DFT results

OsYNaH₆ in F4̄3m, cubic, at 8 gigapascals | r²SCAN | min. optical phonon freq. at Γ (imag. as negative) 182.4 cm-1 | mean high-frequency relative permittivity 4.994 | n_∞ (orientational average) 2.235 | birefringence (n_e − n_o) 0.000
Mg2CdZn3Te6 in P3m1 | PBEsol+D3 | m_h* (harmonic average over directions) 0.291 m_0
SnAlZn₂Ba in I4mm, tetragonal | r²SCAN | DOS near E_F (about ±0.2 eV) 0.330 states/eV per atom | free-carrier plasma energy averaged over all directions 4.510 eV | ω_p (basal plane) 4.672 eV | Drude ħω_p (c-axis component) 4.168 eV | ρ_0λ averaged over transport directions 18.86 10⁻¹⁶ Ω m² | resistivity–mean free path product in the basal plane 18.54 10⁻¹⁶ Ω m²
ZrNbGe2Sb2 in P4mm, -3% biaxial strain in the (001) plane | rev-vdW-DF2 | DOS near E_F (about ±0.2 eV) 0.288 states/eV per atom | ΔE vs. the undeformed cell 26.67 meV atom⁻¹ | avg. in-plane stress (+ = tension) -7.118 GPa
Ga2Al4N5P in P3m1, +1.5% biaxial strain in the (11-20) plane | GGA-PBEsol | calculated band gap E_g 0.0 eV
YAlO2S in P4mm | GGA-PBEsol | bulk modulus 126 GPa
AlCuNiZr in P3̄m1, trigonal | PET-OMat-S (machine-learned potential) | E_form -0.5 eV/atom
Au3Si in Pm-3m | OFR2 | V/N 17 Å3/atom